{"compound": "CsRb2Au3Sb2", "space_group": "R-3m", "method": "DFT-HSE06", "theoretical density [g/cc]": 6.674, "average nearest-neighbor distance ⟨d_NN⟩ [Å]": 3.095, "lattice parameter a [Å]": 6.660, "unit-cell parameter c [Å]": 22.12, "mean bond length at the Sb site for 3-fold coordination [Å]": 2.661}
{"compound": "tetragonal Li2CuAsS4", "space_group": "I-42m, tetragonal", "system": "Zn dopant on a Li site (Zn_Li), 1 of 8 replaced", "method": "PET-OMat-S (machine-learned potential)", "substitution energy [eV]": 0.9}
{"compound": "CaScCuSe3", "space_group": "P21/m", "system": "(001) surface, 16.9 Å film", "method": "DFT-r2SCAN", "ionization potential (IP) [eV]": 5.0}
{"compound": "BaSrCrO4", "space_group": "P21/m", "system": "(010) surface, 5.8 Å film", "method": "DFT-r2SCAN", "net spin moment [μB/atom]": 0.3}